AM05 run on Mo-Ru-Co compound MoRu3Co2 [P-6m2] finished: theoretical electronic band gap = 0.0 eV
GGA-PBEsol run on AlSb (aluminum antimonide) [P42/mnm], -1.5% uniaxial strain along [110] finished: theoretical electronic band gap = 0.6 eV; vs measured: unstrained AlSb (sphalerite, F-43m): band gap = 1.6 eV (298 K)
HISS run on Hf3S3Se2Te [P3m1], +2.25% biaxial strain in the (0001) plane finished: theoretical electronic band gap = 0.4 eV
mBJ run on Zn5S2Te3 [Imm2] finished: theoretical electronic band gap = 2.0 eV
SCAN+rVV10 run on CrP4 [Immm] finished: theoretical electronic band gap = 0.0 eV
HSE12s run on K2TiNbO6 (potassium titanium niobium oxide) [Fm-3m] finished: theoretical electronic band gap = 0.0 eV
DD-r2SCANH run on HfSnO4 (hafnium tin oxide) [C2/c], -0.75% biaxial strain in the (100) plane finished: theoretical electronic band gap = 6.0 eV
HSE run on NaAlSn2O6 [R3] finished: theoretical electronic band gap = 3.8 eV
HISS run on Ga3AlSbN3 [Pm] finished: theoretical electronic band gap = 0.0 eV
GGA-PBEsol run on Ge5Si3 [R3m] finished: theoretical electronic band gap = 0.4 eV
HSEsol run on ordered Ge0.4Sn0.6 [R3m] finished: theoretical electronic band gap = 0.0 eV
rSCAN run on RbKPtC2 (rubidium potassium platinum carbide) [P3m1] finished: theoretical electronic band gap = 1.2 eV
HSEsol+SOC run on Ge3Sn11 [R3m] finished: theoretical electronic band gap = 0.0 eV
RS-DDH run on SrCaNI [R3m], on the lattice of SrCaNBr finished: theoretical electronic band gap = 3.1 eV
HSE run on GaPOTeSe2 [P1] finished: theoretical electronic band gap = 2.3 eV
DFT-LDA run on In2AlP2As [P3m1] finished: theoretical electronic band gap = 0.8 eV